Computed values

We ran r²SCAN ΔSCF on r²SCAN+rVV10 geometries on a C atom (in C4H12N2Si; bonded to 3 H and N; one of 3 alike) of the adsorbed product of the step O-SiH(NMe2)2* + H → O-SiH(NMe2)(NMeCH2)* + H2 (earlier: SiH(NMe2)3 binds at O-H and loses NMe2 as HNMe2) on α-cristobalite SiO<sub>2</sub>(101) with 4.9 Q³ silanols/nm² (coverage 0.61 per nm²) (remark: not checked against measurements; the product may have lower forms) and found that its core-level C 1s binding-energy shift (relative to C bonded to 3 H and N in gaseous SiH(NMe2)3) is 0.11 eV.